Crystal	Case	Functional	Net spin on all the Hf atoms [electrons]	Net spin on all the Mo atoms [electrons]	Net spin on all the O atoms [electrons]
baddeleyite-type HfO2	molybdenum at the hafnium position, charge -1, spin 3/2, about C1 symmetry	r²SCAN on HSE06 geometries	0.09	2.40	0.52